Q: What does DFT (LDA) give for Sc-doped rutile TiO₂ with 2 Sc replacing Ti and 2 interstitial H per 8 formula units (stress-free P1 phase, most stable arrangement tested, ideal rutile frame with a ≤ b, single-domain state at fixed strain and 0 K) (remark: the same calculation in r2SCAN+rVV10 missed its lab check; undoped rutile TiO2 comes out much too soft)?
A: The minimum eigenvalue of the total (electronic + ionic) dielectric tensor is 41.7, the second-largest eigenvalue of the total (electronic + ionic) dielectric tensor is 44.8 and the static dielectric constant ε_s (largest principal component) is 53.3.

Task: estimate the DFT (LDA) result for La-doped rutile TiO₂ with 2 La replacing Ti and 1 O vacancy per 8 formula units (MoO₂-clamped (101) epitaxial film, most stable arrangement identified, space group P1, ideal rutile axis convention, fixed-strain monodomain values at 0 K) (remark: the same calculation in r2SCAN+rVV10 missed its lab check; the rutile cell is probably only metastable; the rutile cell is partly reconstructed; for one orientation of the dopants; undoped rutile TiO2 comes out much too soft).
Answer: minimum eigenvalue of the total (electronic + ionic) dielectric tensor 14.7, second-largest eigenvalue of the total (electronic + ionic) dielectric tensor 22.7 and static dielectric constant ε_s (largest principal component) 28.2

Q: What does DFT-PBEsol give for a coherent, periodic (001) multilayer of perovskite-phase SrTiO₃ and CaTiO₃ (1 and 1 cation planes in turn, stress-free, space group Pmc21, pseudocubic axes a ≤ b, single domain at 0 K and fixed strain) (remark: the same calculation in r2SCAN+rVV10 missed its lab check; a very soft mode makes the permittivity uncertain normal to the layers; the cell is polar, so this may be a frozen ferroelectric's response; omits the quantum motion that keeps real SrTiO3 non-polar)?
A: The minimum eigenvalue of the total (electronic + ionic) dielectric tensor is 88.6, the second-largest eigenvalue of the total (electronic + ionic) dielectric tensor is 147 and the static dielectric constant ε_s (largest principal component) is 483.

Task: estimate the r2SCAN+rVV10 with PBEsol's Born charges and ε∞ result for a coherent, periodic (001) multilayer of perovskite-phase SrTiO₃ and BaZrO₃ (3 and 1 cation planes in turn, stress-free, space group Pc, pseudocubic axes a ≤ b, single domain at 0 K and fixed strain) (remark: this method missed its lab check; the cell is polar, so this may be a frozen ferroelectric's response; omits the quantum motion that keeps real SrTiO3 non-polar).
Answer: minimum eigenvalue of the total (electronic + ionic) dielectric tensor 38.7, second-largest eigenvalue of the total (electronic + ionic) dielectric tensor 63.3 and static dielectric constant ε_s (largest principal component) 82.2

Q: What does r2SCAN+rVV10 with PBEsol's Born charges and ε∞ give for Al-doped rutile TiO₂ with 2 Al replacing Ti and 1 O vacancy per 16 formula units (lowest arrangement found, (100) film at -1% biaxial strain, space group Cm, the ideal rutile cell's axes, single domain at 0 K and fixed strain) (remark: this method missed its lab check; the rutile cell can't hold a distortion that may lower it; undoped rutile TiO2 comes out much too soft)?
A: The minimum eigenvalue of the total (electronic + ionic) dielectric tensor is 56.9, the second-largest eigenvalue of the total (electronic + ionic) dielectric tensor is 106 and the static dielectric constant ε_s (largest principal component) is 259.

Task: estimate the r2SCAN+rVV10 with PBEsol's Born charges and ε∞ result for TiO₂ in the rutile structure with Zr occupying 6 of the Ti sites in 8 formula units (single quasi-random configuration, monoclinic Cm, ideal rutile axes a ≤ b, monodomain at 0 K, cell clamped at its zero-stress dimensions) (remark: this method missed its lab check; the cell is polar, so this may be a frozen ferroelectric's response; undoped rutile TiO2 comes out much too soft).
Answer: minimum eigenvalue of the total (electronic + ionic) dielectric tensor 34.8, second-largest eigenvalue of the total (electronic + ionic) dielectric tensor 45.0 and static dielectric constant ε_s (largest principal component) 59.4

Q: What does DFT (LDA) give for perovskite SrZrO3 with 2 Ba for Sr in 8 formula units (one quasi-random cell, stress-free, space group P21/m, pseudocubic axes a ≤ b ≤ c, single domain at 0 K and fixed strain) (remark: the same calculation in r2SCAN+rVV10 missed its lab check)?
A: The minimum eigenvalue of the total (electronic + ionic) dielectric tensor is 31.8, the second-largest eigenvalue of the total (electronic + ionic) dielectric tensor is 38.3 and the static dielectric constant ε_s (largest principal component) is 39.8.

Task: estimate the DFT-PBEsol result for a coherent, periodic (111) multilayer of perovskite-phase SrTiO₃ and SrHfO₃ (2 and 2 cation planes in turn, stress-free, space group Pc, pseudocubic axes a ≤ b ≤ c, single domain at 0 K and fixed strain) (remark: the same calculation in r2SCAN+rVV10 missed its lab check; omits the quantum motion that keeps real SrTiO3 non-polar).
Answer: minimum eigenvalue of the total (electronic + ionic) dielectric tensor 68.9, second-largest eigenvalue of the total (electronic + ionic) dielectric tensor 120 and static dielectric constant ε_s (largest principal component) 161

Q: What does DFT-PBEsol give for (Al, F) co-doped rutile TiO₂ with 1 Al replacing Ti and 1 F replacing O in 8 formula units (RuO₂-clamped (101) epitaxial film, most stable arrangement identified, space group P1, ideal rutile axis convention, fixed-strain monodomain values at 0 K) (remark: the same calculation in r2SCAN+rVV10 missed its lab check; for one orientation of the dopants; undoped rutile TiO2 comes out much too soft)?
A: The minimum eigenvalue of the total (electronic + ionic) dielectric tensor is 69.7, the second-largest eigenvalue of the total (electronic + ionic) dielectric tensor is 91.5 and the static dielectric constant ε_s (largest principal component) is 138.

Task: estimate the DFT-PBEsol result for rutile TiO2 with 2 Al for Ti and 1 O vacancy in 8 formula units (lowest arrangement found, (110) film clamped to the lattice of MoO2, space group P1, the ideal rutile cell's axes a ≤ b, single domain at 0 K and fixed strain) (remark: the same calculation in r2SCAN+rVV10 missed its lab check; the cell is polar, so this may be a frozen ferroelectric's response; undoped rutile TiO2 comes out much too soft).
Answer: minimum eigenvalue of the total (electronic + ionic) dielectric tensor 28.0, second-largest eigenvalue of the total (electronic + ionic) dielectric tensor 59.8 and static dielectric constant ε_s (largest principal component) 65.8

Q: What does DFT-PBEsol give for anatase-phase TiO₂ with 1 Ti replaced by W and 2 O replaced by N in a cell of 8 formula units (energetically preferred among the configurations studied, no residual stress, space group No. 8 (Cm), a ≤ b (ideal anatase host axes), monodomain at 0 K with strain held fixed) (remark: the same calculation in r2SCAN+rVV10 missed its lab check)?
A: The minimum eigenvalue of the total (electronic + ionic) dielectric tensor is 28.2, the second-largest eigenvalue of the total (electronic + ionic) dielectric tensor is 55.7 and the static dielectric constant ε_s (largest principal component) is 63.9.

Q: What does DFT (LDA) give for Ca-alloyed RP Sr₃Ti₂O₇ (4 Sr → Ca per 2 f.u.) (lowest arrangement found, stress-free, space group Cmc21, the ideal Ruddlesden-Popper cell's axes a ≤ b, single domain at 0 K and fixed strain) (remark: the same calculation in r2SCAN+rVV10 missed its lab check; the cell is polar, so this may be a frozen ferroelectric's response)?
A: The minimum eigenvalue of the total (electronic + ionic) dielectric tensor is 26.5, the second-largest eigenvalue of the total (electronic + ionic) dielectric tensor is 59.6 and the static dielectric constant ε_s (largest principal component) is 84.3.